DFT-PBEsol run on B1 zirconium carbide finished: bulk modulus K = 239 GPa; vs experiment: bulk modulus = 206 GPa (298 K)